First-principles data

Ag5Au in #189, (10-10) face, film thickness 8.6 Å
functional: HSE06
remark: doubtful
electron work function: 4.06 eV